1. Cs3Ga4Al5 (I-4m2): r²SCAN conduction-band effective mass parallel to the ab plane 0.42 m_e, electron effective mass along the c axis 0.37 m_e
2. Bi6VO8(PO4)2 (C2): r²SCAN+U m_e* at 2° from [10−1] 34 m_e